HSEsol+SOC gives the (1 0 0) ZrY₂P₃ surface in I4/mmm (thickness t = 5.8 Å) (remark: doubtful: it includes the strain energy of another functional's geometry) a surface formation energy of 1.76 J/m².
DFT (PBEsol) predicts that the (1 0 0) Al₃In₂P₅ surface in C2 (thickness t = 17.8 Å) has a surface formation energy of 1.12 J/m².
HSE12+SOC gives the (010) surface of BiSO3F in P21/m (10.6 Å film) (remark: doubtful: it includes the strain energy of another functional's geometry) a surface formation energy of 0.25 J/m².
hybrid DFT (HSE06) gives the (0 1 0) CrTi₅N₆ surface in C2/m (thickness t = 13.3 Å) (remark: not the ground state; doubtful: it includes the strain energy of another functional's geometry) a surface formation energy of 2.85 J/m².
DFT (r2SCAN) predicts that the (1 0 0) Ni₃V surface in Pmmn (thickness t = 4.0 Å) has a surface formation energy of 2.45 J/m².
hybrid DFT (HSE06) gives the (100) surface of SrMgZnGe2 in I-4m2 (8.8 Å film) (remark: doubtful: it includes the strain energy of another functional's geometry) a surface formation energy of 0.86 J/m².
HISS predicts that the (0 1 0) Ni₂CaP₄ surface in Fddd (thickness t = 4.6 Å) (remark: doubtful: it includes the strain energy of another functional's geometry) has a surface formation energy of 0.96 J/m².
hybrid DFT (HSE06) gives the (1 1 0) SnTe₃ surface in P4/nmm (thickness t = 9.3 Å) (remark: doubtful: it includes the strain energy of another functional's geometry) a surface formation energy of 0.15 J/m².
HSEsol predicts that the (11-20) Be₂LiNaP₂ surface in P-3m1 (thickness t = 3.6 Å) (remark: doubtful: it includes the strain energy of another functional's geometry) has a surface formation energy of 0.70 J/m².
HISS gives the (001) surface of Ti4CrN5 in I4/mmm (10.4 Å film) (remark: not the ground state; doubtful: it includes the strain energy of another functional's geometry) a surface formation energy of 1.75 J/m².
DFT (PBEsol) predicts that the (1 0 0) Ga₃NbTi₄ surface in I4/mmm (thickness t = 10.9 Å) has a surface formation energy of 2.04 J/m².
SevenNet-0 (machine-learned potential) gives the (1 0 0) Ni₂RhIr surface in I-4m2 (thickness t = 7.2 Å) a surface formation energy of 2.14 J/m².